Computed values

crystal; symmetry; system; method; remark; result
amorphous SiO2 on amorphous InGaZnO4 (model 2); -; "Zn atom (bonded to 4 O at 1.94 to 2.19 Å; 5.4 Å into the amorphous InGaZnO4 from the interface) in a stack"; PBEsol ΔSCF on HSE06 geometries; "atoms' shifts narrowly missed their lab check; one small model of the interface"; "Zn 2p core-level shift with respect to the mean binding energy in the a-InGaZnO4 interior 0.59 eV; initial-state contribution to the Zn 2p core-level shift relative to the mean line inside the amorphous InGaZnO4 0.53 eV; final-state contribution to the Zn 2p core-level shift relative to the mean line inside the amorphous InGaZnO4 0.06 eV"
the gas-phase dissociative ionization e⁻ + SnCl2(OtBu) → SnCl2⁺ + OtBu + 2 e⁻; -; -; r2SCAN-D4//ωB97X-D3(BJ); not checked against measurements; 0 K thermochemical threshold energy 11.27 eV
Ga2O3 in the amorphous state; -; "Ga atom (neighbours O at 1.82, 1.83, 1.85 and 1.85 Å; nearest metal Ga at 2.96 Å; 2.15 Å from the defect) at an O vacancy holding one H (charge 0; as H on metal; the missing O was bonded to 3 Ga; nearest metals Ga at 2.2 Å, Ga at 2.4 Å, Ga at 2.6 Å, Ga at 3.1 Å and Ga at 3.3 Å)"; HSE06 on r2SCAN geometries; "a learned potential made the glass; this form is never the stable one in HSE06"; "s-like net spin within the atom's PAW radius -0.001 electrons; atomic p spin population (PAW sphere) -0.001 electrons; d-projected spin population within the atomic PAW sphere 0.000 electrons"
GaAs; F-43m; under a constant hydrostatic pressure of 8 GPa, in tension along [100], other stresses relaxed, stress and strain counted from the hydrostatic state; DFT-r2SCAN; -; "[010] lateral strain at a longitudinal tensile strain of 15% -4.2 %; [010] lateral strain at a longitudinal tensile strain of 17.5% -4.7 %; [010] lateral strain at a longitudinal tensile strain of 20% -5.2 %; [010] lateral strain at a longitudinal tensile strain of 22.5% -5.6 %; [010] lateral strain at a longitudinal tensile strain of 25% -6.2 %"